crystal, space group, case, method, remark, result
BaTiO₃ with the perovskite structure, -, "space group R3m, zero stress, pseudocubic axes with a ≤ b ≤ c", r²SCAN+rVV10, "this method missed its lab check; the cell is polar, so this may be a frozen ferroelectric's response", soft-mode frequency along the a axis 176 1/cm; soft phonon frequency for polarization along b 176 1/cm; soft-mode frequency along the c axis 176 1/cm; relative contribution of the soft mode to the lattice dielectric constant along a 0.15; soft-mode dielectric strength normalised to the sum over all polar phonons (E ∥ b) 0.15; ratio of the soft-mode dielectric strength to the ionic permittivity along c 0.19
c-Si, -, Clᵢ center, r²SCAN with HSE06 band edges + a hydrogenic model with r²SCAN's band mass, a lower state may be missing, donor level (+1/0) above Ev 1.11 eV; donor level (+1/0) below Ec 0.03 eV
(101) surface of α-cristobalite SiO₂ with 4.9 Q³ silanols/nm², -, "band of the O-H stretch of OH bonded to Hf (the 3rd highest in wavenumber of 3 such; one mode per cell) at the reacting site before the step Hf-O-H* + SiCl4 → Hf-O-SiCl3* + HCl (earlier: HfCl4 binds at O-H and loses Cl as HCl, then H2O replaces the grafted group's Cl with OH, releasing HCl (three times)), A_cell = 1.6 nm²", rev-vdW-DF2, such values missed their lab check in r2SCAN+rVV10, band position (harmonic approximation) 3683 1/cm
a-In–Ga–Zn–O with cation ratio In:Ga:Zn = 1:1:4, -, "O atom (of a hydroxyl; neighbours Zn at 2.07 Å (which has 4 O), In at 2.22 Å (5 O); H at 0.998 Å; 1.0 Å from the defect) at interstitial H (charge +1; as a hydroxyl; nearest metals Zn at 2.5 Å, In at 2.6 Å, Ga at 2.7 Å, In at 2.8 Å and Zn at 2.9 Å)", LAK on r²SCAN geometries, such values missed their lab check; a learned potential made the glass, ¹⁷O quadrupole coupling C_Q (eQV_zz/h) 3.75 MHz; asymmetry parameter of the nuclear quadrupole interaction 0.85
the gas-phase reaction ScCp2Cl → ScCp2 + Cl, -, -, a collision-limit estimate on ωB97M(2)//PBE0-D3(BJ), not checked against measurements, log10 of the upper limit to the high-pressure-limit rate constant (s⁻¹) at 200 °C -37.5; log10 of the upper limit to the high-pressure-limit rate constant (s⁻¹) at 300 °C -28.0; log10 of the upper limit to the high-pressure-limit rate constant (s⁻¹) at 400 °C -21.4
β-MoGe₂, -, r2SCAN-relaxed structure, DFT-r2SCAN, -, "resistivity–mean free path product for transport along a, constant-λ approximation 65.0 ×10⁻¹⁶ Ω m²; resistivity–mean free path product for transport along c, constant-λ approximation 43.6 ×10⁻¹⁶ Ω m²; resistivity times electron mean free path (same λ for all states, from the directional mean of the conductivity) 55.9 ×10⁻¹⁶ Ω m²"
MgSiO₃ (amorphous), -, "reaction Mg-O + H2O → Mg-OH + H-O of one molecule with one Mg-O bond, at one 3.04 Å bond picked as typical, with the attacked Mg bonded to 5 O, and the leaving O to 2 Si at angles of 77° and 149° to the bond", r²SCAN+rVV10, a learned potential made the glass; other bonds change too; counted from a lower form of the glass, zero-point contribution to the precursor-state energy (referenced to the gas-phase molecule and pristine glass) 0.12 eV
an isolated pair of neutral Rb and Cd atoms, -, "lowest electronic state found, spin-unrestricted", scalar-relativistic r²SCAN, -, net number of unpaired spins at a separation of 2.2 Å 1; net number of unpaired spins at a separation of 2.4 Å 1; net number of unpaired spins at a separation of 2.6 Å 1; net number of unpaired spins at a separation of 2.8 Å 1; net number of unpaired spins at a separation of 3 Å 1; net number of unpaired spins at a separation of 3.25 Å 1
Ru, Fm-3m, Sc on Ru's site at the intrinsic stacking fault on (111), r²SCAN (VASP), -, "QTAIM charge of Sc in the site adjacent to the fault plane 1.4 e; d_min(Sc–Ru) at the site closest to the fault plane 2.714 Å; Sc off-site displacement (site nearest the fault plane) 0.06 Å; net atomic charge of Sc from Bader analysis, far from the fault 1.5 e; shortest Sc–Ru bond length far from the fault 2.753 Å; off-site shift Δr(Sc) at a site remote from the fault 0.00 Å"
Al, "Fm3̄m, cubic", fully relaxed (110)[11̄0] shear deformation, DFT-r2SCAN, this method missed its lab check; in r2SCAN an instability sets in before the peak, ideal shear strength (ISS) taken as the first peak in true stress 6.10 GPa; normalized ideal shear strength τ_max/G 0.161
Al-substituted (Ni site) asymmetric 52.2° Σ75 (3 4̄ 0)/(2 1̄1 10) boundary in NiAl (CsCl type), -, "antisite coverage 1.63 atoms/nm², most stable arrangement identified", r²SCAN + Landauer transport, this method missed its lab check on pure metals' clean boundaries; includes any change in the boundary's own structure; a lower structure may exist; may not be converged, solute-induced increase in specific grain boundary resistance -0.002 fΩ m²
gas-phase dissociation HfMe(NMe2)⁻ → HfMe⁻ + NMe2, -, -, ωB97M-V//ωB97X-D3(BJ), not checked against measurements; more diffuse functions might bind the anion more, E_diss at 0 K 4.05 eV